Calculated properties

crystal & space group & case & functional & remark & result \\
\hline
BeK₄P₂ & #166 & electron self-trapping & r2SCAN+rVV10 & no self-trapped carrier was found & self-trapping energy 0.00 eV \\
ordered In₀.₁₂₅Ga₀.₈₇₅N & #8 & electron self-trapping & r²SCAN & no self-trapped carrier was found & self-trapping energy 0.00 eV \\
MgAgSb & I-4c2 & self-trapped electron & r²SCAN & no self-trapped carrier was found & self-trapping energy 0.00 eV \\
KCaF3 & Pnma & self-trapped electron & r²SCAN & - & self-trapping energy 0.39 eV; energy level below the conduction band minimum 2.51 eV; strain energy of the distorted lattice 2.12 eV \\
orthorhombic scandium molybdate & - & self-trapped hole (STH) & r²SCAN & - & self-trapping energy 0.63 eV; height of the level above the top of the valence band 1.59 eV; strain energy of the distorted lattice 0.96 eV; activation energy for hopping 0.27 eV \\
pre-perovskite lead titanate & - & electron self-trapping & r²SCAN & no self-trapped carrier was found & self-trapping energy 0.00 eV \\
CdCu₂SiTeSe₃ & #8 & self-trapped hole (STH) & r²SCAN & no self-trapped carrier was found & self-trapping energy 0.00 eV \\
perovskite calcium hafnium sulfide & - & electron self-trapping & r²SCAN & no self-trapped carrier was found & self-trapping energy 0.00 eV \\
SbSe2 & C2/m & self-trapped electron & r2SCAN+rVV10 & no self-trapped carrier was found & self-trapping energy 0.00 eV \\
K₄Nb₈SiO₃₄P₄ & #115 & electron self-trapping & r²SCAN & By its imaginary polar vibration the perfect crystal would distort at 0 K, and these numbers are for the undistorted form & self-trapping energy 0.18 eV; energy level below the conduction band minimum 0.95 eV; strain energy of the distorted lattice 0.77 eV \\
bismuth dioxide & #15 & self-trapped hole (STH) & r²SCAN & - & self-trapping energy 0.17 eV; height of the level above the top of the valence band 0.67 eV; strain energy of the distorted lattice 0.50 eV \\
SrSnSi3O9 & P-6c2 & self-trapped electron & r²SCAN & - & self-trapping energy 0.42 eV; energy level below the conduction band minimum 2.21 eV; strain energy of the distorted lattice 1.79 eV; activation energy for hopping 0.40 eV \\